DFT results

According to AM05, N6Sc5V (space group P-3m1) has a mean density of states in a window of roughly ±0.4 eV centred on EF of 0.196 states/eV per atom.